Calculated properties

r2SCAN on r2SCAN+rVV10 geometries predicts that Na substituting for Zn at the 180° domain wall on (21-30) in wurtzite ZnO (kinked IDB*, kink spacing 2½ cells, migrating by kink motion, charge state -1, one defect per 89 Å² of wall) (remark: not checked against measurements; uncorrected for its images' field, which can attract the wall) has an energy of attraction between the defect and the domain wall (negative if they repel) of 0.085 eV and an abs(ΔE) between the two domains of 0.000 eV.

r2SCAN on r2SCAN+rVV10 geometries predicts that Fe in place of Ti paired with a vacancy of O at the 180° domain wall on (100) in tetragonal BaTiO3 (with a and b clamped to SrTiO3, charge +1, defect at (0.5, 0.5, 0.5) and (0.5, 0, 0.5) of the non-polar parent's cell, one defect per 65 Å² of wall) (remark: not checked against measurements; uncorrected for its images' field, which can attract the wall) has an energy of attraction between the defect and the domain wall (negative if they repel) of 0.007 eV and an abs(ΔE) between the two domains of 0.000 eV.

r2SCAN+rVV10 gives Ce substituting for Zn at the 180° domain wall on (21-30) in wurtzite ZnO (kinked IDB*, kink spacing 2½ cells, migrating by kink motion, charge state +2, one defect per 89 Å² of wall) (remark: not checked against measurements; one structure has almost no gap; uncorrected for its images' field, which can attract the wall) an energy of attraction between the defect and the domain wall (negative if they repel) of 0.253 eV and an abs(ΔE) between the two domains of 0.000 eV.

LDA on r2SCAN+rVV10 geometries gives substitutional Al_Hf defect at the (010) 180° domain wall of Pca2_1 Hf0.5Zr0.5O2 (tetragonal pattern conserved, polar layers in registry, cation order in alternating planes along c, ε_biax = -2% perpendicular to the polar axis, q = -1, defect at (0, 0, 0) in fractional coordinates of the non-polar parent cell, 53 Å² of wall per defect) (remark: not checked against measurements; the wall doesn't stay at some places; uncorrected for its images' field, which can attract the wall) an energy of attraction between the defect and the domain wall (negative if they repel) of 0.250 eV.

r2SCAN+rVV10 gives a 180° domain wall on (11-20) in wurtzite-type GaN containing a N vacancy (defect in the +1 charge state, armchair inversion domain wall, 1 defect/114 Å² of wall) (remark: not checked against measurements; uncorrected for its images' field, which can attract the wall) an energy of attraction between the defect and the domain wall (negative if they repel) of 0.311 eV and an abs(ΔE) between the two domains of 0.000 eV.

HSE06 on r2SCAN+rVV10 geometries predicts that N_O at the 90° head-to-tail (101) DW in tetragonal PbTiO3 (-1 charge state, defect on the (0.5, 0, 0.5) site of the nonpolar parent phase's unit cell, one defect for every 89 Å² of wall) (remark: not checked against measurements; the periodic cell distorts the wall's potential step; uncorrected for its images' field, which can attract the wall) has an energy of attraction between the defect and the domain wall (negative if they repel) of 0.061 eV and an abs(ΔE) between the two domains of 0.002 eV.